Calculated properties

| formula | case | functional | remark | result |
|---|---|---|---|---|
| α-quartz SiO2(0001) with 9.7 geminal silanols per nm² | etch step (*O)2SiCl2 + HCl(g) + H2O(g) → (*O)SiCl3 + *OH + H2O(g) (HCl breaking the Si-O back bond, with H2O as the proton's relay), 1.44 nm² cell | HSE06-D3(BJ)//r2SCAN+rVV10 | r2SCAN+rVV10 missed its lab check on barriers; a lower path may exist; a proton is already shared or passed in the adsorbed state | activation energy Ea with respect to the adsorbed reactant state 2.17 eV |
| Si(100)-(2×1) with a monolayer of hydrogen (one H on every dimerized Si) | reaction Si-H* + Si(OEt)4 → Si-OEt* + SiH(OEt)3 (ligand's swap with surface hydrogen), simulation cell of area 1.18 nm² | RPBE//r2SCAN+rVV10 | not checked against measurements; a lower path may exist | reaction barrier with respect to the adsorbed initial state 2.28 eV; relative energy of the TS (separated reactants = 0) 2.64 eV; reverse energy barrier from the product state before desorption 1.96 eV; overall kinetic barrier (largest E_later − E_earlier over all pairs of states, counting desorption) 2.64 eV |
| Ge(111), with one H on each top Ge atom | etch step (*Ge)GeBr3 + HCl(g) → *GeH + GeBr3Cl(g) (HCl breaking the last Ge-Ge back bond), 1.25 nm² cell | r2SCAN+rVV10 | this method missed its lab check on barriers; a barrierless path may exist | activation energy Ea with respect to the adsorbed reactant state 2.30 eV; relative TS energy (separated reactants = 0) 2.05 eV; backward activation energy Ea,b (adsorbed products as reference) 1.96 eV; overall barrier height (greatest energy of any state above any preceding one, desorption steps included) 2.30 eV |
| amorphous Si3N4 with 4.3 NH2 and 4.3 NH per nm² | reaction NH2* + H2S → SH* + NH3 (surface group's replacement), simulation cell of area 1.16 nm² | r2SCAN+rVV10 | not checked against measurements; a higher saddle may lie on the way; its edge-sharing tetrahedra may be unusually reactive; one patch of a glass that a learned potential made | reaction barrier with respect to the adsorbed initial state 0.97 eV; relative energy of the TS (separated reactants = 0) 0.43 eV |